Computed values

r2SCAN+rVV10 predicts that polar orthorhombic (Pca21) Hf₀.₅Zr₀.₅O₂ with Sc on 6.25% of the cation sites and H on 3.12% of the anion sites (zero external stress, one special quasi-random Hf₁₅Zr₁₅Sc₂O₆₂H₂ cell, domain-wall-free switching with interchange of the spacer and polar layers) has a mean anion–cation relative displacement of 0.566 Å and an effective charge per anion over the polarization reversal path of -1.92 e. r2SCAN gives a Zn atom (bonded to 4 O; 2.65 Å from the defect) at interstitial H (charge -1; as a hydroxyl; nearest metals In at 2.4 Å, In at 2.6 Å, Zn at 2.6 Å, Zn at 2.8 Å and Ga at 2.9 Å) in amorphous InGaZnO₄ generated with a cooling rate of 270 K/ps (remark: such values missed their lab check; a learned potential made the glass; it may ionize in a larger cell; metals trap two of the electrons, and in HSE06 such forms are almost never as stable as charge +1; includes a lasting rearrangement of the glass; the sign means little, as η is near 1) a ⁶⁷Zn quadrupolar coupling constant C_Q of -25.3 MHz and a quadrupolar asymmetry parameter ηQ of 0.92. r2SCAN predicts that Nb on the W site adjacent to O on the Se site in 2H-tungsten(IV) selenide (2H polytype, at the measured lattice, charge -1, Cs symmetry, local vibrational mode: the highest of 5) has a mode frequency (harmonic) of 524 cm⁻¹ and a harmonic frequency ω with the defect oxygen atom labeled as ¹⁸O instead of ¹⁶O of 496 cm⁻¹. LAK ΔSCF on r2SCAN geometries gives an O atom (bonded to 1 Si at 1.60 Å and 1 Al at 1.72 Å with an angle of 123°; bonded to the added Al; 4.2 Å into the amorphous SiO2 from the electrode's outer plane) at Al on Si's site (3.0 Å into the amorphous SiO2 from the electrode's outer plane) in a stack of W(110)/a-SiO₂/W(110) MIM structure with 1.8 added oxygen atoms per nm² (remark: atoms' shifts narrowly missed their lab check; one small model of the interface; the stack has a lower, rebuilt form; includes a wider rearrangement of the stack; the shift's zero is unsure by a few tenths of an eV) a shift in the oxygen 1s core-electron binding energy from its mean between 3 and 5.5 Å from the metal in defect-free amorphous SiO₂ of -1.29 eV. harmonic transition-state theory on rev-vdW-DF2 gives the reaction H2* → 2 H* on Ni-terminated δ-Ni2Si(100) (axes b < a < c) precovered with 13.4 Si per nm² (surface cell area 1.05 nm²) (remark: this method missed its lab check on clean surfaces' barriers) a log10 kf(200 °C) in s⁻¹ of 3.0, a log10 kf(300 °C) in s⁻¹ of 4.2, a log10 kf(400 °C) in s⁻¹ of 5.0 and a log10 of the reaction probability per gas-surface collision at 300 °C of -7.3. LAK on r2SCAN geometries gives an O atom (bonded to 3 In and 1 Ga; 3.64 Å from the defect) at an O vacancy (charge +2; the missing O was bonded to 3 In; nearest metals In at 2.2 Å, In at 2.3 Å, In at 2.4 Å, Ga at 3.6 Å and Ga at 3.8 Å) in amorphous In-Ga oxide (In:Ga = 3:1) (remark: such values missed their lab check; a learned potential made the glass; includes a lasting rearrangement of the glass) a ¹⁷O quadrupolar coupling constant C_Q of 2.78 MHz. r2SCAN gives Al on the Hf site adjacent to W on the Hf site in monoclinic hafnium(IV) oxide (No. 14) (q = +1) a Bader charge of one O atom 2.9 Å from the defect center (higher value of the 2 types at that distance) of -1.32 e, a Bader charge on a single O atom at 3.1 Å from the defect centre, the lower of 2 distinct values there of -1.38 e, a Bader charge of one O atom 3.1 Å from the defect center (higher value of the 2 types at that distance) of -1.20 e, a Q_Hf (Bader, single atom at r = 3.1 Å from the defect centre) of 2.66 e, a Q_O (Bader, single atom at r = 3.2 Å from the defect centre) of -1.29 e and a Bader charge on a single O atom at 3.7 Å from the defect centre, the lower of 2 distinct values there of -1.41 e. optB88-vdW//rev-vdW-DF2 predicts that the reaction BH3* → BH2* + H* on Ru(0001) precovered with 11.8 F per nm² (1.02 nm² cell) (remark: not checked against measurements) has a ΔrE for separately adsorbed species of 0.27 eV. r2SCAN gives interfacial Si replacing Co in the CSL-matched interface of Ru(0001) with B20 CoSi(001) (one antisite per 0.96 nm² of interface, 5:15 surface-cell match, rotation angle 11.6°, Ru under 2.5% and -1.4% in-plane strain) (remark: not checked against measurements; an idealized interface, with no sites tried inside the Ru; r2SCAN probably overstates its magnetism; the host has moments that may be an artifact; the interface was relaxed in a higher electronic state; the conductor would break within itself first) a free-surface segregation energy from a substitutional site in bulk CoSi (negative if bound) (antisite atom on the Ru fracture surface) of -2.93 eV. HSE06 predicts that Mg on Ga's site with added H near the interface of Si3N4 on the polar faces of GaN (interface 1 (Si₃N₄ on Ga-polar GaN(0001)), 0.9 Å into the GaN) (remark: one site in one model; its depth differs with its charge; not checked against measurements) has a H binding energy (positive if bound) relative to interstitial H 4.9 Å into GaN, Fermi level at the GaN VBM of 0.99 eV, a ΔEb (positive if bound) with respect to H_i 4.9 Å deep in the GaN, EF at midgap(GaN) of 1.99 eV and a hydrogen binding energy (> 0 if bound) relative to the interstitial 4.9 Å within GaN, EF at the CBM of GaN of 1.99 eV. r2SCAN + Kubo-Greenwood on PBEsol geometries gives chemical (antisite) disorder in ScAl (No. 221) (order parameter η = 0.00 (η = 1 ordered, η = 0 random), parallel initial spins, ions fixed at their sites, isotropic average over directions) (remark: not checked against measurements; the lattice partly rebuilt itself on relaxing; a cell changed shape, which a film might not allow; this functional tends to overestimate metals' moments; relaxed without spin) a spin-up residual resistivity (spin parallel to the initial moments) of 370 micro-ohm cm and a spin-down residual resistivity (spin antiparallel to the initial moments) of 360 micro-ohm cm. r2SCAN on HSE06 geometries predicts that Ti on the Hf site adjacent to a Hf vacancy defect in zircon-type hafnium(IV) silicate (charge -1, spin 1/2, about C1 symmetry, nucleus: O with 1 Si at 1.63 Å and 2 Hf at 2.11 to 2.33 Å, 2.69 Å from the atom with the most spin) (remark: this charge is never the stable one; in a test radical the isotropic part was over 25% off the all-electron value) has a ¹⁷O isotropic hyperfine coupling constant of -10.4 MHz and an A_dip(¹⁷O) (A∥ = A_iso + 2A_dip) of -8.88 MHz. rev-vdW-DF2 on r2SCAN+rVV10 geometries gives the reaction Ge-Ge + HF → Ge-F + H-Ge of one molecule with one Ge-Ge bond in glassy GeSe (for a typical Ge–Ge bond of 2.55 Å, with 2 Se and 2 Ge neighbors on the attacked atom and 3 Se and 1 Ge on the leaving atom, whose other bonds make angles of 105°, 115° and 132° with this bond) (remark: barely checked against measurements; a learned potential made the glass; probably about 0.2 eV too low, to judge by coupled cluster on molecules) a saddle-point energy (isolated molecule + pristine glass taken as zero) of 1.16 eV and an Ea (from the molecule's lowest state next to the bond) of 0.79 eV. PBEsol predicts that Cl diffusion along the Σ11 (113)[1-10] symmetric tilt grain boundary in bcc Mo (remark: the same calculation in r2SCAN missed its lab check) has an energy change on segregation from the lowest-energy site in bulk Mo (negative if energetically favourable) of -2.27 eV. PBEsol predicts that the band of the Si-O stretch of OH bonded to Hf and Si (one mode per cell) at the reacting site after the step O-Hf(C5H5)(OH)2* + H2O → O-Hf(OH)3* + CpH (earlier: HfCp(NMe2)3 binds at O-H and loses NMe2 as HNMe2, then H2O replaces the grafted group's NMe2 with OH, releasing HNMe2 (twice)) on low-cristobalite SiO₂(101) (single-silanol coverage: 4.9 nm⁻²) (cell area 1.6 nm²) (remark: the product may have lower forms) has a mean bond length ⟨r⟩ of the stretching bonds of 1.654 Å. HSE06 ΔSCF on r2SCAN+rVV10 geometries gives a Cl atom (bonded to Zr; one of 4 alike) of intact adsorbed ZrCl4 on amorphous Si₃N₄ surface bearing 4.3 F nm⁻² and 4.3 NH nm⁻² (surface concentration Γ = 0.86 nm⁻²) (remark: not checked against measurements; one small patch, and a learned potential made the glass; the surface is metastable, as it has a lower form) a Cl 2p3/2 BE shift (reference: Cl attached to Zr in ZrCl₄ vapor) of -2.14 eV. PBEsol ΔSCF on r2SCAN+rVV10 geometries gives a surface Ag atom (bonded to 9 Ag, and to C of the adsorbate; 0.1 Å above the adsorbate-free surface's top heavy atom) beside the adsorbed product of the step ZnEt2 → ZnEt* + Et* on adsorbate-free Ag (111) facet (surface concentration Γ = 0.87 nm⁻²) (remark: its lab check passed, but had no case like this; the product may have lower forms) a binding energy of the Ag 3d5/2 photoemission line (zero at the Fermi level, calibrated using one measured line) of 368.15 eV and an Ag 3d5/2 CLS relative to the substrate component of -0.16 eV. ωB97M-V/SMD//B3LYP-D4 gives the aqueous cleavage of the Si-O bond of Si(OH)3-OH by H3PO4 (4 further explicit waters, etchant at 1 mol/L, associative path) (remark: this method missed its lab check) a Gibbs free energy of TS3 (Si-O bond cleavage) relative to the separated reactants at 25 °C of 46.4 kJ mol⁻¹ and a product-complex free energy at 25 °C, referenced to the free reactants of 13.4 kJ mol⁻¹. PBEsol (partly with r2SCAN force constants) + T-matrix and Boltzmann transport predicts that Sb on the Ga site in wurtzite gallium mononitride (No. 186) (1 × 10²⁰ cm⁻³ defects in the +1 charge state, 1 unpaired electron each, at 300 K in the relaxation time approximation, excluding scattering by free carriers) (remark: the same calculation in r2SCAN missed its lab check on dopants that give free carriers; the defect's scattering is probably a little low; leaves out scattering by the defect's spin or reorientation) has a 50% accumulation frequency of the lattice thermal conductivity of 4.2 THz and a phonon MFP at 50% thermal conductivity accumulation of 140 nm. transition-state theory on HSE06-D3(BJ)//r2SCAN+rVV10 gives the ligand transfer F* + Hhfac → hfac* + HF, which hands hfac to a top Ga atom (originally bonded to 5 F) on GaF₃(011̄2), fivefold site (2.01 nm² surface cell) (remark: r2SCAN+rVV10 missed its lab check on barriers; a lower path may exist) a lg(k/s⁻¹) at 150 °C, reactant already adsorbed of -6.3, a lg(k/s⁻¹) at 250 °C, reactant already adsorbed of -2.6 and a lg(k/s⁻¹) at 350 °C, reactant already adsorbed of -0.1. RPBE//rev-vdW-DF2 predicts that dissociation of adsorbed C₂H₂ into 2 adsorbed CH on the Si-terminated Mo₃Si(110) surface precovered with 11.8 N per nm² (surface cell area 1.35 nm²) (remark: the surface itself rearranges; the layer rearranges into a higher form than its reference, and a lower one may exist; the layer has a lower arrangement that the search missed; the layer rearranges into a lower form than its reference; may include a further rebuilding of the surface) has a transition-state energy relative to the adsorbed reactant of 0.98 eV and an Ea,rev (from separately adsorbed products) of 1.88 eV. r2SCAN ΔSCF gives Al on the Sc site adjacent to an O vacancy defect in cubic scandium sesquioxide (charge 0, on the Sc site with 6 O at 2.12 Å, atom: O with 1 Al at 1.97 Å and 3 Sc at 2.10 to 2.16 Å, 2.0 Å from the defect) (remark: such values missed their lab check) an O 1s core-level shift relative to the perfect crystal of -0.05 eV, an initial-state term of ΔEB(O 1s) (defective minus perfect crystal) of -0.08 eV and a final-state term of the O 1s CLS (referenced to the defect-free bulk) of 0.03 eV. r2SCAN + T-matrix gives Re on Al's site in wurtzite AlN (P63mc) (neutral) (remark: not checked against measurements) a lowest resonance frequency of phonon scattering from scattering phase shifts, sharp and broad resonances alike of 3.2 THz. PBEsol gives non-crystalline W₄₈B₁₂N₄₀ (quenched from the melt) (remark: some light atoms bonded to each other; not fully relaxed; a learned potential made the glass) a density of states at the Fermi level of 0.37 states/(eV atom).